| formula | symmetry | case | method | mean isomer shift δ with respect to metallic iridium [mm/s] |
|---|---|---|---|---|
| tetragonal ZnIr$_3$La$_2$Ge$_4$ | P$\bar{4}$m2 | 193Ir Mössbauer spectrum | r²SCAN | 0.32 |
| tetragonal Ir$_9$FeTa$_2$ | P4/mmm | 193Ir Mössbauer spectrum | r²SCAN | 0.44 |
| tetragonal ZnIr$_9$Mn$_2$ | P4/mmm | 193Ir Mössbauer spectrum | r²SCAN | 0.30 |
| Sr2NiIr3Ge4 | P-4m2 | 193Ir Mössbauer spectrum | r²SCAN | 0.61 |
| monoclinic ordered CaIrIn$_{0.5}$Ga$_{1.5}$ | Cm | 193Ir Mössbauer spectrum | r²SCAN | 0.70 |
| tetragonal Al$_2$CuIr$_2$FeZr$_2$ | P$\bar{4}$m2 | 193Ir Mössbauer spectrum | r²SCAN | 1.19 |
| tetragonal Ir$_3$RhSr$_2$Si$_4$ | P$\bar{4}$m2 | 193Ir Mössbauer spectrum | r²SCAN | 0.97 |
| rhombohedral Ir$_3$Co$_2$ | R$\bar{3}$m | 193Ir Mössbauer spectrum | r²SCAN | 0.54 |
| orthorhombic Ir$_3$La$_2$Sb$_4$ | Pnma | 193Ir Mössbauer spectrum | r²SCAN | -0.45 |
| triclinic Ir$_2$NiCo$_2$ | P$\bar{1}$ | 193Ir Mössbauer spectrum | r²SCAN | 0.67 |
| LaIr2Al2 | P4/nmm | 193Ir Mössbauer spectrum | r²SCAN | 1.11 |
| rhombohedral IrNaCs$_2$F$_6$ | R$\bar{3}$m | 193Ir Mössbauer spectrum | r²SCAN | -3.01 |